AM05 run on trigonal Al2Ni (P-3m1) (remark: doubtful) finished: ⟨v_F⟩ = 5.784 10⁵ m/s